Simulation summary

the Si-terminated MoSi2(10-11) slab (hexagonal bulk structure) with MoF4 adsorbed was studied in optB88-vdW//rev-vdW-DF2 (remark: the same calculation in rev-vdW-DF2 missed its lab check on binding energies; the surface itself rearranges), where its harmonic-oscillator adsorption free energy at 10 Pa, 200 °C equals -1.15 eV, its harmonic-oscillator adsorption free energy at 10 Pa, 300 °C equals -0.84 eV and its harmonic-oscillator adsorption free energy at 10 Pa, 400 °C equals -0.53 eV.
Within r2SCAN+rVV10//rev-vdW-DF2, MoF3/Mo(110) (remark: the same calculation in rev-vdW-DF2 missed its lab check on binding energies; some starts fell apart, so it may be short-lived) is found to have a harmonic-oscillator adsorption free energy at 10 Pa, 200 °C of -2.81 eV, a harmonic-oscillator adsorption free energy at 10 Pa, 300 °C of -2.53 eV and a harmonic-oscillator adsorption free energy at 10 Pa, 400 °C of -2.25 eV.
cyclo[CH2CH2CH2CHCH]* on Ru(0001) was studied in r2SCAN+rVV10//rev-vdW-DF2 (remark: the same calculation in rev-vdW-DF2 missed its lab check on binding energies), where its harmonic-oscillator adsorption free energy at 10 Pa, 200 °C equals -0.56 eV, its harmonic-oscillator adsorption free energy at 10 Pa, 300 °C equals -0.28 eV and its harmonic-oscillator adsorption free energy at 10 Pa, 400 °C equals -0.01 eV.
SiH2F2 adsorbed on Ir(211) was studied in rev-vdW-DF2 (remark: this method missed its lab check on binding energies; some starts fell apart, so it may be short-lived), where its harmonic-oscillator adsorption free energy at 10 Pa, 200 °C equals 0.77 eV, its harmonic-oscillator adsorption free energy at 10 Pa, 300 °C equals 0.98 eV and its harmonic-oscillator adsorption free energy at 10 Pa, 400 °C equals 1.19 eV.